Simulation summary

Q: What does the study of adsorption in HSE06+D4 (starting from r2SCAN's structures) give for GaAlO3 (10-1) (#13) (slab: large)?
A: The OH adsorption energy (HSE06+D4) is 1.42 eV.

Q: What does r²SCAN give for the (010) surface of Cu2SiTe3 (Cc)?
A: The surface energy σ is 0.4 J m⁻².

Task: estimate the HSE06 result for Al4Ge3O12 (#18).
Answer: calculated direct band gap 5.28 eV

Q: What does LDA give for the (310) surface of Ra7Ba25O32 (Pm-3m)?
A: The surface energy σ is 0.6 J m⁻².